| Formula | Space group | System | Theory | Remark | Result |
|---|---|---|---|---|---|
| rhombohedral BiSbTe₃ | R3m, #160 | free-standing 2D crystal, number of layers: 2 | optB86b-vdW | doubtful | IP 4.94 eV |
| tetragonal ScAlN₂ | P4/mmm, #123 | neutral missing Al atom (v_Al), 64-atom supercell, elemental reference states | r2SCAN+rVV10 | - | E_form 6.02 eV |
| trigonal Ga₂AlP₂As | P3m1, #156 | (11-20)-oriented surface, 7.8 Å thin film | PBE | - | IP 5.37 eV |
| W2SSe2Te | P3m1 | P substituting for Se (site 2 of 2), 5.56% P | r2SCAN+D3(BJ) | - | theoretical widest gap in the density of states around E_F 0.409 eV; theoretical HOMO-LUMO energy gap ΔE_HL 0.064 eV |